When Mo impurity in hexagonal TiB2 [P6/mmm] (chemical potentials bounded by the elemental phases or spontaneous vacancy formation, competing compounds not considered) is calculated with optB86b-vdW on r2SCAN geometries (remark: the same calculation in r2SCAN missed its lab check; may not be converged with the cell's size; this route is in doubt), the Q (V_Ti mechanism, equilibrium, Ti-rich, from the most stable site) is 11.95 eV and the activation energy for Ti-vacancy-mediated diffusion at equilibrium under B-rich conditions, referenced to the most stable site is 8.66 eV.

When Ta impurity in tetragonal Ti2N [P42/mnm] (chemical potentials bounded by the elemental phases or spontaneous vacancy formation, competing compounds not considered) is calculated with PBEsol on r2SCAN geometries (remark: the same calculation in r2SCAN missed its lab check), the Q (V_Ti mechanism, equilibrium, Ti-rich, from the most stable site) is 7.00 eV and the activation energy for Ti-vacancy-mediated diffusion at equilibrium under N-rich conditions, referenced to the most stable site is 4.79 eV.